DFT results

| Crystal | Space group | Theory | Remark | Formation energy [eV/atom] |
|---|---|---|---|---|
| CuRuTi$_{2}$ | Fm$\bar{3}$m | PET-OMAD-S (machine-learned potential) | - | -0.34 |
| CaGeSi | Imma | r²SCAN | - | -0.26 |
| CN$_{2}$O$_{2}$Y$_{2}$ | P6$_{3}$/mmc | WC | doubtful: it includes the strain energy of another functional's geometry | -2.26 |
| B$_{4}$MnW | Immm | HSE06 | doubtful | -0.18 |